Computed values

| Formula | System | Method | Remark | Solution energy relative to bixbyite Gd2O3 and monoclinic HfO2 [eV per Gd] |
|---|---|---|---|---|
| vacuum-separated HfO2 (111) slab containing 6 cation layers and constructed from the monoclinic structure (space group P21/c) | 2 substitutional Gd (surface-layer Hf site) and 1 V_O per 49 Å² supercell, clean slab | one-shot HSE06 on r2SCAN+rVV10 orbitals and geometries | not checked against measurements | -0.378 |